First-principles data

Within r2SCAN+rVV10 shifted to the HSE06 gap, RbLi2SbS4 (I-42m) is found to have a refractive index at long wavelengths of 2.09, an electronic permittivity of 4.38, a refractive index at 589 nm of 2.18, a birefringence at long wavelengths of 0.028, a birefringence at 589 nm of 0.034 and a Abbe number of 16.